Calculated properties

* single Mn atom adsorbed at an A-type, square-microfaceted step of Os(0001): RPBE (remark: the same calculation in r2SCAN+rVV10 missed its lab check on barriers) terrace migration energy for hopping, upper terrace 0.182 eV, ledge diffusion barrier, hopping at the foot of the step 0.614 eV, step-edge crossing barrier for a downward hop, referenced to the adatom at the upper edge 0.258 eV, Ehrlich-Schwoebel (ES) barrier, hopping mechanism, as descent saddle minus terrace saddle 0.149 eV